{"formula": "monoclinic zirconium(IV) oxide", "sg": "P2_1/c", "case": "In-for-Zr substitution, charge +1, spin 1, about C1 symmetry, nucleus: O with 2 Zr at 2.17 to 2.32 Å and 1 In at 2.21 Å, with the most spin", "xc": "DD-PBE0 on HSE06 geometries", "remark": "a lower, rearranged state exists", "isotropic ¹⁷O hyperfine coupling a [MHz]": -21.3, "axial ¹⁷O hyperfine coupling b (A∥ = a + 2b) [MHz]": -60.6, "quadrupole coupling eQVzz/h of ¹⁷O [MHz]": -13.8, "net spin on the atom (in its Voronoi cell) [electrons]": 0.838}